First-principles data

crystal, space group, functional, remark, energy of mixing from ScCo3B2 and ScNi3B2 in the P6/mmm structure [meV/atom]
scandium cobalt nickel boride Sc2Co5NiB4, No. 65, DFT (PBEsol), doubtful: the cell and its end members may not have kept one structure, -9.162